First-principles data

orthorhombic Sc<sub>5</sub>Ag<sub>2</sub> (space group Ibam) | r2SCAN | states at the Fermi level 0.77 per eV per atom
MnCu14Al (space group Amm2) | r2SCAN | states at the Fermi level 0.37 per eV per atom
trigonal Ti<sub>2</sub>Fe<sub>4</sub>Ga<sub>3</sub> (space group P-3m1) | r2SCAN | states at the Fermi level 0.51 per eV per atom
hexagonal LaNiSb (space group P6<sub>3</sub>/mmc) | r2SCAN | states at the Fermi level 0.34 per eV per atom
rhombohedral Sc<sub>4</sub>Pd<sub>3</sub> (space group R-3m) | r2SCAN | states at the Fermi level 0.71 per eV per atom
triclinic Ag<sub>4</sub>InGa<sub>2</sub> (space group P1) | r2SCAN | states at the Fermi level 0.27 per eV per atom
hexagonal Eu<sub>2</sub>Ni<sub>12</sub>P<sub>7</sub> (space group P-6) | r2SCAN | states at the Fermi level 0.74 per eV per atom
monoclinic MgNbPd<sub>4</sub> (space group C2/m) | r2SCAN | states at the Fermi level 0.49 per eV per atom
KTe6 (space group C2/c) | r2SCAN+rVV10 | states at the Fermi level 0.13 per eV per atom
tetragonal EuGaAl<sub>3</sub> (space group I4mm) | r2SCAN | states at the Fermi level 0.31 per eV per atom
tetragonal TaV<sub>5</sub>W<sub>4</sub> (space group P4/mmm) | r2SCAN | states at the Fermi level 1.01 per eV per atom
tetragonal Mg<sub>2</sub>Rh<sub>4</sub>Zn<sub>2</sub>B (space group I4/mmm) | r2SCAN | states at the Fermi level 0.28 per eV per atom
Zr2NiCu (space group Pm) | r2SCAN | states at the Fermi level 0.82 per eV per atom
LaCuGaAl (space group R3m) | r2SCAN | states at the Fermi level 0.54 per eV per atom
monoclinic La<sub>5</sub>BiTe<sub>5</sub> (space group C2/m) | r2SCAN+rVV10 | states at the Fermi level 0.38 per eV per atom
MnPt14Cu (space group P4/mmm) | r2SCAN | states at the Fermi level 1.19 per eV per atom